Computed values

Task: estimate the r2SCAN with spin-orbit coupling, self-consistent result for NiRh in P4/mmm.
Answer: MAE per unit volume K in r2SCAN with self-consistent spin-orbit coupling 3.58 MJ/m³ and MAE per magnetic atom (r2SCAN, self-consistent) 0.278 meV

Task: estimate the r2SCAN meta-GGA result for La2MgIr2 in C2/c.
Answer: D_calc 9.75 g cm⁻³, decomposition energy ΔEd (compound minus competing phases) 28 meV atom⁻¹, E_coh 5.44 eV per atom and DOS at the Fermi level 0.39 per eV per atom

Q: What does PBEsol+DMFT at 600 K with U = 4 eV and a fixed double counting give for Ni3Pd7 in C2/m (u: 4.0, double counting: fixed, bands: pbesol, kelvin: 600)?
A: The percentage of magnetic-ion-derived states at the poorer edge of the DMFT gap Eg, reported as 0 if Eg is zero or set by a wide band is 0.00 %.

Task: estimate the r2SCAN meta-GGA result for the (1 0 1) surface of TiMn2Ga5 in I4/mmm, tetragonal.
Answer: E_surf 1.31 J/m^2

Q: What does r2SCAN meta-GGA give for Y2MnCrO6 in P2_1/c, monoclinic?
A: The net spin moment is 0.00 Bohr magnetons per atom.

Task: estimate the r2SCAN meta-GGA result for PdAg4Au4 in I4/mmm.
Answer: average volume per atom 17.1 Å³/atom

Q: What does r2SCAN meta-GGA give for the (010) surface of MnAlGe in Fdd2?
A: The E_surf is 1.08 J/m^2.

Task: estimate the HSE06 hybrid DFT result for α-tin(II) diphosphate.
Answer: calculated minimum direct band gap 4.54 eV

Q: What does r2SCAN meta-GGA give for WOsBe in Ima2, orthorhombic?
A: The D_calc is 17.26 g cm⁻³, the decomposition energy ΔEd (compound minus competing phases) is -47 meV atom⁻¹, the E_coh is 6.87 eV per atom and the DOS at the Fermi level is 0.58 per eV per atom.

Task: estimate the HSE06 hybrid DFT result for BaMgFe4O7 in Cc, monoclinic.
Answer: calculated band-gap energy 2.17 eV

Q: What does r2SCAN+rVV10 give for Ag2MgSnSe4 in I-42m, tetragonal?
A: The bulk modulus is 52 GPa.

Q: What does r2SCAN meta-GGA give for Fe6AlGe in P4/mmm, tetragonal?
A: The net spin moment is 1.88 Bohr magnetons per atom.

Q: What does r2SCAN+rVV10 give for Hg2CdTe2S in Imm2, orthorhombic?
A: The shear modulus G is 14 GPa and the Young's modulus is 38 GPa.

Q: What does r2SCAN+rVV10 give for Bi2GeTe4 in R-3m, rhombohedral?
A: The net spin moment is 0.00 Bohr magnetons per atom.

Task: estimate the the RPA on the spins' coupling (on r2SCAN+U's orbitals) result for ilmenite-type NiMnO3 in R-3, rhombohedral.
Answer: RPA ferromagnetic stabilization energy -95 meV per magnetic atom

Task: estimate the PBEsol+DMFT at 600 K result for CoMn2O4 in I41/amd.
Answer: share of the density of states projected onto magnetic ions at the poorer edge of that gap 45 %

Task: estimate the r2SCAN meta-GGA result for Fe2Ni5Al in P4/mmm, tetragonal.
Answer: magnetization μ_0M (r2SCAN) 1.08 T

Q: What does r2SCAN+rVV10 give for Y2Ru3Ge5 in Ibam, orthorhombic?
A: The shear modulus G is 79 GPa and the Young's modulus is 202 GPa.

Q: What does diffusion Monte Carlo on cohesion (with LDA's fixed nodes, against r2SCAN+rVV10) give for ordered Ba1.5Ca0.5PCl in Cm, monoclinic?
A: The DMC correction to the cohesive energy is -0.21 eV per atom.

Task: estimate the r2SCAN+DMFT at 600 K result for ScTi3N4 in Cmmm, orthorhombic.
Answer: percentage of magnetic-ion-derived states at the poorer edge of the DMFT gap Eg, reported as 0 if Eg is zero or set by a wide band 0.00 %

Q: What does r2SCAN+U give for Ca2Pb2CuFeO6 in Pnc2, orthorhombic?
A: The formation enthalpy is -1.93 eV per atom.

Task: estimate the r2SCAN meta-GGA result for NaV3O7 in Pnma, orthorhombic.
Answer: D_calc 3.47 g cm⁻³, decomposition energy ΔEd (compound minus competing phases) 36 meV atom⁻¹ and E_coh 5.72 eV per atom

Q: What does r2SCAN meta-GGA give for KGeON in Pca2_1, orthorhombic?
A: The shear modulus G is 38 GPa and the Young's modulus is 100 GPa.

Q: What does DFT (PBEsol) give for the (1 0 0) surface of orthorhombic Ni3Sb (no spin)?
A: The E_surf is 1.44 J/m^2.

Q: What does r2SCAN meta-GGA give for Hf4Ir7Si6 in Im-3m, cubic?
A: The formation enthalpy is -1.05 eV per atom.

Q: What does r2SCAN+rVV10 give for Ba2Sc2O5 in Pbam?
A: The formation enthalpy is -3.49 eV per atom.

Q: What does r2SCAN meta-GGA give for the (2 1 0) surface of ZrAuIn in F-43m, cubic?
A: The E_vac − EF is 4.04 eV.

Task: estimate the HSE06 hybrid DFT result for Ca2ScNbO6 in P2_1/c, monoclinic.
Answer: calculated minimum direct band gap 4.91 eV

Task: estimate the r2SCAN meta-GGA result for V2Cu3Sb4 in P6_3/mmc, hexagonal.
Answer: maximum local magnetic moment 1.38 μ_B, spontaneous magnetization 0.00 T, magnitude of the spin polarisation P at the Fermi energy 0.00 % and E(lowest non-FM order) − E(FM) -56 meV per magnetic atom

Task: estimate the r2SCAN meta-GGA result for the (211) surface of Nb5Ge3 in I4/mcm.
Answer: E_surf 2.09 J/m^2

Q: What does G0W0@HSE06 with spin-orbit coupling give for ikunolite (Bi4S3)?
A: The G0W0 class margin is 0.14 eV.

Q: What does r2SCAN meta-GGA give for RbAlP in C2/m, monoclinic?
A: The average volume per atom is 25.9 Å³/atom.